optB88-vdW//rev-vdW-DF2 run on *N2O → *N2 + *O on CH2CHCHCH2*-precovered Ru(0001), 2.0 CH2CHCHCH2* nm⁻², simulation cell of 1.02 nm² in the surface plane (remark: the same calculation in rev-vdW-DF2 missed its lab check on clean surfaces' barriers; the clean surface's value is doubtful) finished: ΔEa,app (covered − clean), with gas-phase reference states = -0.20 eV
RPBE//rev-vdW-DF2 run on the reaction chd* → cyclo[CH2CHCHCHCHCH]* + H* on Rh(111) precovered with 9.9 F per nm², 1.01 nm² cell, chd: 1,3-cyclohexadiene (remark: the clean surface's value is doubtful) finished: ΔEa,app (covered − clean), with gas-phase reference states = 0.15 eV